First-principles data

vanadium(II) phosphate (space group No. 212) by r2SCAN+U => theoretical density 4.21 g/cc, decomposition energy ΔE_d (compound minus competing phases) 32 meV per atom
Y₃IrS₆ (space group No. 206) by r2SCAN => theoretical density 4.65 g/cc, decomposition energy ΔE_d (compound minus competing phases) 168 meV per atom, cohesion energy 5.49 eV/atom
Pd11Ag24Te (space group Cm) by r2SCAN => theoretical density 10.76 g/cc, decomposition energy ΔE_d (compound minus competing phases) 26 meV per atom, density of states at the Fermi energy 0.28 per eV per atom
Cs₃MgCl₅ (space group No. 140) by r2SCAN+rVV10 => theoretical density 3.28 g/cc, decomposition energy ΔE_d (compound minus competing phases) 17 meV per atom, cohesion energy 3.52 eV/atom